1. a free-standing (101) film of 8 cation layers cut from polar orthorhombic (Pca21) HfO2, polar axis c, with 1 HCl taken up on each face per 36 Å² cell: r2SCAN+rVV10 (remark: not checked against measurements; it may have no barrier to the lower form; only metastable) percent change in the distance between cation planes 1 and 2 with respect to the bulk (counting from the positively polarized surface) -17.0 %, percent change in the distance between cation planes 2 and 3 with respect to the bulk (counting from the positively polarized surface) 6.2 %, percent change in the distance between cation planes 3 and 4 with respect to the bulk (counting from the positively polarized surface) -0.8 %, percent change in the distance between cation planes 4 and 5 with respect to the bulk (counting from the positively polarized surface) 2.6 %, percent change in the distance between cation planes 5 and 6 with respect to the bulk (counting from the positively polarized surface) 1.0 %, percent change in the distance between cation planes 6 and 7 with respect to the bulk (counting from the positively polarized surface) 4.7 %
2. isolated slab with 6 metal-atom layers built from bulk P21/c Hf0.5Zr0.5O2 in the (011) orientation, clean surfaces, Hf and Zr occupying alternate lattice planes: r2SCAN+rVV10 (remark: this method missed its lab check) deviation of the cation interplanar spacing d_1,2 from its bulk value (planes indexed from the surface, averaged over the two film surfaces) -18.2 %, deviation of the cation interplanar spacing d_2,3 from its bulk value (planes indexed from the surface, averaged over the two film surfaces) 7.0 %, deviation of the cation interplanar spacing d_3,4 from its bulk value (planes indexed from the surface, averaged over the two film surfaces) -5.8 %
3. unsupported 6-cation-layer (100) slab cleaved from ferroelectric o-ZrO2 (Pca21), polarization along c, NH substituted for O on both surfaces, 2 per surface per 26 Å² cell: r2SCAN+rVV10 (remark: not checked against measurements) deviation of the cation interplanar spacing d_1,2 from its bulk value (planes indexed from the surface, averaged over the two film surfaces) -3.0 %, deviation of the cation interplanar spacing d_2,3 from its bulk value (planes indexed from the surface, averaged over the two film surfaces) 0.4 %, deviation of the cation interplanar spacing d_3,4 from its bulk value (planes indexed from the surface, averaged over the two film surfaces) 0.4 %